Simulation summary

compound; space group; system; functional; remark; result
intermetallic Ta8Pd; I4/mmm, no. 139; -; PBEsol; -; "density of states within about 0.2 eV of the Fermi energy 0.749 states/eV per atom; Hill shear modulus 76.57 GPa; Hill Young's modulus EH 205.0 GPa; stiffness matrix element C11 301.4 GPa; stiffness matrix element C12 173.8 GPa; stiffness matrix element C13 167.0 GPa"
intermetallic Pt2CuLi; Pmmm, no. 47; -; r2SCAN+SOC; -; "density of states within about 0.2 eV of the Fermi energy 0.657 states/eV per atom; average electron speed at the Fermi level 4.268 10⁵ m/s"
ordered Cd0.8Hg0.2O; I4/m, no. 87; -; LDA; -; "density of states within about 0.2 eV of the Fermi energy 0.165 states/eV per atom; Hill shear modulus 50.66 GPa; Hill Young's modulus EH 137.6 GPa; stiffness matrix element C11 235.9 GPa; stiffness matrix element C12 127.2 GPa; stiffness matrix element C13 119.0 GPa"
intermetallic PtCu2Al; P4/mmm, no. 123; -; PBEsol; -; "density of states within about 0.2 eV of the Fermi energy 0.396 states/eV per atom; average electron speed at the Fermi level 6.522 10⁵ m/s; Hill shear modulus 66.57 GPa; Hill Young's modulus EH 178.5 GPa; stiffness matrix element C11 243.9 GPa; stiffness matrix element C12 176.4 GPa"
intermetallic Ni3Sn4; C2/m, no. 12; under 15 GPa; PBEsol; -; density of states within about 0.2 eV of the Fermi energy 0.352 states/eV per atom
intermetallic MgGa4; I4/m, no. 87; -; r²SCAN; -; "density of states within about 0.2 eV of the Fermi energy 0.399 states/eV per atom; direction-averaged Drude plasma frequency 9.623 eV; basal-plane Drude plasma energy ħω_p 9.446 eV; unscreened plasma frequency along c 9.968 eV; (ρλ)_avg over directions 7.365 10⁻¹⁶ Ω m²; ρλ figure of merit for basal-plane transport 7.449 10⁻¹⁶ Ω m²"
CrGa2O4 (chromium gallium oxide); P-3m1, no. 164; -; r²SCAN; -; "density of states within about 0.2 eV of the Fermi energy 0.319 states/eV per atom; spin polarization P close to the Fermi level 76.58 %; largest atomic spin magnetic moment 3.326 μ_B"
intermetallic NbCuNi6; Cmmm, no. 65; under 4 GPa; WC; -; density of states within about 0.2 eV of the Fermi energy 1.053 states/eV per atom
AgGa2Ge (silver gallium germanide); P4/mmm, no. 123; -; PBEsol+D3(BJ); -; density of states within about 0.2 eV of the Fermi energy 0.346 states/eV per atom
CaCuSn; P4/nmm; -; r²SCAN; -; "density of states within about 0.2 eV of the Fermi energy 0.492 states/eV per atom; direction-averaged Drude plasma frequency 4.342 eV; basal-plane Drude plasma energy ħω_p 5.104 eV; unscreened plasma frequency along c 2.113 eV; (ρλ)_avg over directions 16.36 10⁻¹⁶ Ω m²; ρλ figure of merit for basal-plane transport 11.94 10⁻¹⁶ Ω m²"
intermetallic Ca3Al4Zn2; P-62m, no. 189; same cell size and shape as Ca3Al4Sn2; LDA; doubtful; density of states within about 0.2 eV of the Fermi energy 0.480 states/eV per atom
In2BiSe; R-3m; -; r²SCAN; -; "density of states within about 0.2 eV of the Fermi energy 0.370 states/eV per atom; average electron speed at the Fermi level 9.079 10⁵ m/s; Hill shear modulus 16.60 GPa; Hill Young's modulus EH 44.97 GPa; stiffness matrix element C11 70.83 GPa; stiffness matrix element C12 40.58 GPa"
intermetallic ScTi5; P-62m, no. 189; same cell size and shape as ScHf5; M06-SX; -; density of states within about 0.2 eV of the Fermi energy 0.458 states/eV per atom
Nb2CuGe (niobium copper germanide); P4/mmm, no. 123; -; HSE06; -; "density of states within about 0.2 eV of the Fermi energy 0.325 states/eV per atom; average electron speed at the Fermi level 6.302 10⁵ m/s; Hill shear modulus 62.76 GPa; Hill Young's modulus EH 168.3 GPa; stiffness matrix element C11 205.7 GPa; stiffness matrix element C12 174.9 GPa"
TaCoRh2; P4/mmm; -; LDA; -; "density of states within about 0.2 eV of the Fermi energy 0.696 states/eV per atom; average electron speed at the Fermi level 3.978 10⁵ m/s"
SrAs2 (strontium arsenide); P21/m, no. 11; -; PBEsol; -; density of states within about 0.2 eV of the Fermi energy 0.160 states/eV per atom
BaCuSn; Imm2; -; r²SCAN; -; "density of states within about 0.2 eV of the Fermi energy 0.288 states/eV per atom; direction-averaged Drude plasma frequency 2.047 eV; (ρλ)_avg over directions 54.05 10⁻¹⁶ Ω m²"
TiP-type ZrAs; -; -; LDA; -; density of states within about 0.2 eV of the Fermi energy 0.296 states/eV per atom
Cr2In; I4/mmm; -; SCAN; -; "density of states within about 0.2 eV of the Fermi energy 0.735 states/eV per atom; average electron speed at the Fermi level 3.530 10⁵ m/s"
TaVSi4 (tantalum vanadium silicide); Cm, no. 8; -; HSE06; -; density of states within about 0.2 eV of the Fermi energy 0.460 states/eV per atom
Ni2Ge (nickel germanide); P63/mmc, no. 194; -; LDA; -; density of states within about 0.2 eV of the Fermi energy 0.578 states/eV per atom
intermetallic TaWMo2; C2/m, no. 12; -; WC; -; "density of states within about 0.2 eV of the Fermi energy 0.415 states/eV per atom; average electron speed at the Fermi level 7.490 10⁵ m/s"
TaWMoSi6 (tantalum tungsten molybdenum silicide); Fmm2, no. 42; -; LDA; -; density of states within about 0.2 eV of the Fermi energy 0.279 states/eV per atom
Cu5Ge (copper germanide); R32, no. 155; -; LDA; -; density of states within about 0.2 eV of the Fermi energy 0.272 states/eV per atom